We ran r2SCAN+rVV10 on a free-standing (011) film of 8 cation layers cut from polar orthorhombic (Pca21) HfO2 (polar axis c, with 1 HF taken up on each face per 37 Å² cell) (remark: not checked against measurements; it may have no barrier to the lower form; only metastable) and found that its average bond distance in metal layer 1 counting from the positively polarised surface is 2.072 Å, its average bond distance in metal layer 2 counting from the positively polarised surface is 2.137 Å, its average bond distance in metal layer 3 counting from the positively polarised surface is 2.112 Å, its average bond distance in metal layer 4 counting from the positively polarised surface is 2.119 Å, its average bond distance in metal layer 5 counting from the positively polarised surface is 2.113 Å and its average bond distance in metal layer 6 counting from the positively polarised surface is 2.119 Å. When a substrate-free Hf$_{0.5}$Zr$_{0.5}$O$_2$ film 3 cation layers thick, cut parallel to the (-111) plane of the monoclinic P21/c crystal (alternating Hf/Zr planes, optimized in-plane lattice constants, areas from the as-cut cell, no adsorbates) is calculated with r2SCAN+rVV10 (remark: not checked against measurements), the mean nearest-neighbor cation–anion distance in cation layer 1 from the surface (two-face average) is 2.104 Å and the mean nearest-neighbor cation–anion distance in cation layer 2 from the surface (two-face average) is 2.125 Å. We ran r2SCAN+rVV10 on a free-standing (001) slab of tetragonal (P42/nmc) ZrO$_2$ with 6 cation layers (hkl for a 3.6 × 3.6 × 5.2 Å cell, 1 O_ads (peroxo) per 26 Å² cell per side) (remark: not checked against measurements) and found that its mean nearest-neighbor cation–anion distance in cation layer 1 from the surface (two-face average) is 2.122 Å, its mean nearest-neighbor cation–anion distance in cation layer 2 from the surface (two-face average) is 2.139 Å and its mean nearest-neighbor cation–anion distance in cation layer 3 from the surface (two-face average) is 2.147 Å. We ran r2SCAN+rVV10 on a free-standing (11-20) film of 6 cation layers cut from α (corundum, R-3c) Ga2O3 (indexed on a 5.0 × 5.0 × 13.4 Å cell, with 4 H2O taken up on each face per 39 Å² cell) (remark: not checked against measurements; some molecules are loosely bound and turn easily; sensitive to the arrangement of H) and found that its layer-averaged bond length for cation layer 1 (layer 1 at the face with the higher vacuum level) is 1.971 Å, its layer-averaged bond length for cation layer 2 (layer 1 at the face with the higher vacuum level) is 1.983 Å, its layer-averaged bond length for cation layer 3 (layer 1 at the face with the higher vacuum level) is 1.983 Å, its layer-averaged bond length for cation layer 4 (layer 1 at the face with the higher vacuum level) is 1.983 Å, its layer-averaged bond length for cation layer 5 (layer 1 at the face with the higher vacuum level) is 1.983 Å and its layer-averaged bond length for cation layer 6 (layer 1 at the face with the higher vacuum level) is 1.971 Å. We ran r2SCAN+rVV10 on a freestanding (100)-oriented film of θ-phase Al$_2$O$_3$ (C2/m, 6 cation layers thick) (2 NH$_3$ adsorbed per side per 33 Å², (2×1) surface unit cell, indices of the 11.8 × 2.9 × 5.6 Å bulk cell) (remark: not checked against measurements) and found that its mean nearest-neighbor cation–anion distance in cation layer 1 from the surface (two-face average) is 1.857 Å, its mean nearest-neighbor cation–anion distance in cation layer 2 from the surface (two-face average) is 1.849 Å and its mean nearest-neighbor cation–anion distance in cation layer 3 from the surface (two-face average) is 1.851 Å.